MgW–a-Al₂O₃ interface by r²SCAN (remark: a learned potential made the glass) -> work function of the parted electrode 3.434 eV, unrelaxed work of separation 1.738 J/m²
largely disordered Tl3Cr on amorphous HfO2 with 2 O/nm² between them by r²SCAN (remark: a learned potential made the glass) -> work function of the parted electrode 4.185 eV, unrelaxed work of separation 1.566 J/m²
Ir₃Ti–a-ZrO₂ interface by r²SCAN (remark: a learned potential made the glass) -> work function of the parted electrode 4.354 eV, unrelaxed work of separation 2.540 J/m²
crystalline RhRu on amorphous Al2O3 by r²SCAN (remark: a learned potential made the glass) -> work function of the parted electrode 5.102 eV, unrelaxed work of separation 1.386 J/m²
PtW–a-Al₂O₃ interface by r²SCAN (remark: a learned potential made the glass) -> work function of the parted electrode 4.763 eV, unrelaxed work of separation 1.882 J/m²
crystalline Mo₃AlN₄–a-HfSiO₄ interface, with 4.5 interfacial O atoms per nm² by r²SCAN (remark: a learned potential made the glass) -> work function of the parted electrode 5.415 eV
crystalline Hf₃Lu–a-ZrO₂ interface, with 2 interfacial O atoms per nm² by r²SCAN (remark: a learned potential made the glass) -> work function of the parted electrode 3.661 eV, unrelaxed work of separation 4.897 J/m²
crystalline IrW–a-Al₂O₃ interface, with 4.5 interfacial O atoms per nm² by r²SCAN (remark: a learned potential made the glass) -> work function of the parted electrode 5.599 eV, unrelaxed work of separation 1.969 J/m²